PBEsol gives Mo2Ni3Au3 in Pmmn an E_form of 0.17 eV/atom.

r2SCAN gives Co2CuAl in P4/mmm (remark: doubtful) an E_form of -0.11 eV/atom.

PBEsol predicts that BiCs₂F₆ in Fm3̄m has an E_form of -2.44 eV/atom.

HSE06 gives In₂Al₃As₄Bi in I4̄m2 an E_form of -0.38 eV/atom.

rev-vdW-DF2 predicts that SnLiAs in R3̄m has an E_form of -0.39 eV/atom.

r2SCAN predicts that Zr₄N₃ in R3m has an E_form of -1.71 eV/atom.

PBEsol predicts that CdHgSeTe in P4̄m2 has an E_form of -0.31 eV/atom.

LDA predicts that Al₇Ag₂Y₃ in R3̄m (remark: doubtful: it includes the strain energy of another functional's geometry) has an E_form of -0.50 eV/atom.

PBEsol predicts that Zn3Sn2Se5 in I4/mmm has an E_form of -0.36 eV/atom.

WC gives Hf₂GeSiO₈ in I4̄ (remark: doubtful: it includes the strain energy of another functional's geometry) an E_form of -2.90 eV/atom.

r2SCAN predicts that HfPbCs₂Se₄ in P2/m has an E_form of -1.32 eV/atom.

PBEsol predicts that Ta12Cu3Ni in I4/mmm has an E_form of 0.07 eV/atom.

PET-OMat-S (machine-learned potential) gives InGeBi in Cm an E_form of 0.15 eV/atom.

r2SCAN gives Co₄VTi₃ in P4/mmm (remark: doubtful: it includes the strain energy of another functional's geometry) an E_form of -0.35 eV/atom.

LDA gives Al₄Ni₃Ru in P4/mmm (remark: doubtful: it includes the strain energy of another functional's geometry) an E_form of -0.68 eV/atom.

RPA@PBEsol predicts that ZnMn in P4/mmm (remark: doubtful: it includes the strain energy of another functional's geometry) has an E_form of 0.00 eV/atom.

PBEsol predicts that Co4PtNi4 in I4/mmm has an E_form of -0.04 eV/atom.

r2SCAN+rVV10 predicts that Ni₄Re in I4/m has an E_form of -0.03 eV/atom.

r2SCAN predicts that NiIrZr₂ in Amm2 has an E_form of -0.74 eV/atom.

SevenNet-0+D3(BJ) (machine-learned potential) predicts that TaKO₂ in P6₃/mmc has an E_form of -2.19 eV/atom.

HSE06 predicts that copper(II) sulfide (CuS) in F4̄3m (remark: doubtful: it includes the strain energy of another functional's geometry) has an E_form of -0.08 eV/atom. As measured, CuS (hexagonal, P63/mmc) has a formation enthalpy of -53 kJ/mol.

MACE-MPA-0 (machine-learned potential) predicts that Gd6TaO12 in R-3 has an E_form of -3.51 eV/atom.

LDA predicts that Nb₃TaCs₄N₈ in P4̄ (remark: doubtful: it includes the strain energy of another functional's geometry) has an E_form of -1.11 eV/atom.

BLYP gives hafnium diselenide (HfSe₂) in Pca2₁ (remark: doubtful: it includes the strain energy of another functional's geometry) an E_form of -1.17 eV/atom.

BLYP predicts that CuYF₆ in R3̄m (remark: doubtful) has an E_form of -2.83 eV/atom.

PBEsol predicts that GaBPAs in R3m has an E_form of 0.02 eV/atom.

PBEsol predicts that Ag₂GeSSe₂ in Cmc2₁ has an E_form of -0.17 eV/atom.

r2SCAN predicts that NiCaPH in P6₃mc has an E_form of -0.68 eV/atom.

PET-OMat-S (machine-learned potential) gives ZnRuY₂C in P4/mmm an E_form of -0.44 eV/atom.

PET-OMat-S (machine-learned potential) gives Al₄Cu₃La₂Ge in P4̄m2 an E_form of -0.46 eV/atom.

BEEF-vdW predicts that PbPt₂Si₂ in P6₃/mmc has an E_form of -0.34 eV/atom.

r2SCAN predicts that CuAg₃S₂ in I4₁/a has an E_form of -0.15 eV/atom.